Calculated properties

r2SCAN gives a neutral Ca vacancy in Ca6Au2Si9 [Fmm2] (Ca-rich) an E_f of 2.87 eV.
r2SCAN predicts that Sc₆V₂₄C₂₅ [C2/m, #12] has a magnetization M of 0.00 Bohr magnetons per atom.
r2SCAN predicts that Hf₂BP [P6₃/mmc, #194] has a shear modulus of elasticity of 107 GPa and a modulus of elasticity of 262 GPa.
r2SCAN gives Ga₈Al₇Ge₂SiAs₁₄ [Cm, #8] a crystallographic density D_x of 4.48 g/cm³, an energy above the convex hull of competing phases of 38 meV per atom, a cohesive energy of the solid of 3.57 eV per atom and a density of states at the Fermi level of 0.16 per eV per atom.
r2SCAN gives the corundum-type V₂O₃(01-12) surface (remark: on (01−12), next to O and V) a r2SCAN dissociative adsorption energy of H₂ (adjacent fragments) of 0.31 eV.
r2SCAN predicts that RbScO₂ [Pna2₁, #33] has a crystallographic density D_x of 3.48 g/cm³, an energy above the convex hull of competing phases of 23 meV per atom and a cohesive energy of the solid of 5.53 eV per atom.
RPBE predicts that the (0001) surface of TiPtGa [P63/mmc] has an adsorption energy of atomic oxygen at the GGA-RPBE level of -1.09 eV.
r2SCAN gives Hf₇Sn₂N₆ [P-6m2, #187] a shear modulus of elasticity of 105 GPa and a modulus of elasticity of 265 GPa.
r2SCAN predicts that Fe₅Ni₇ [C2/m, #12] has a computed electronic band gap of 0.00 eV.
r2SCAN predicts that Ca₂Pt₈P [Amm2, #38] has a crystallographic density D_x of 14.02 g/cm³, an energy above the convex hull of competing phases of -28 meV per atom, a cohesive energy of the solid of 5.61 eV per atom and a density of states at the Fermi level of 0.39 per eV per atom.
HSE06 gives ordered Ga₀.₅Al₀.₅N [Pmc2₁, #26] a HSE06 Fermi surface complexity factor for electrons of 1, a minimum eigenvalue of the electron effective mass tensor at the HSE06 level of 0.26 m_e, a maximum eigenvalue of the electron effective mass tensor at the HSE06 level of 0.28 m_e, a smallest HSE06-calculated vertical energy difference between the electron band and the next band near the CB edge of 2.14 eV, an assured N_v*K* for electrons (HSE06) of 1 and an assured conduction-band density of states effective mass at the HSE06 level of 0.26 m_e.
r2SCAN+rVV10 predicts that the (101) surface of LiSrAs [Pnma] has a surface energy per unit area of 0.86 J/m^2.
r2SCAN gives Co₂AlGe [Fm-3m, #225] an E_form of -0.27 eV per atom.
r2SCAN+rVV10 gives KLaCo3Ge3 [P4/nmm] a cell volume per atom of 21.3 Å^3/atom.
r2SCAN predicts that BaZr₄N₆ [C2/c, #15] has a computed minimum direct band gap of 1.97 eV.
r2SCAN+rVV10 gives Hf₂ZnBi₂ [I4/mmm, #139] a magnetization M of 0.00 Bohr magnetons per atom.